First-principles data

Task: estimate the r²SCAN result for Ga2Os (Fddd, #70).
Answer: magnetic moment 0.00 μB per atom

Q: What does r²SCAN give for Rh2TmGe2 (I4/mmm, #139) (remark: 4f moments left out)?
A: The magnetic moment is 0.00 μB per atom.

Q: What does r2SCAN+rVV10 give for LiSrSc2Zn6 (R3m)?
A: The magnetic moment is 0.00 μB per atom.

Q: What does r²SCAN give for Mo4NiS8 (P63mc, #186)?
A: The magnetic moment is 0.00 μB per atom.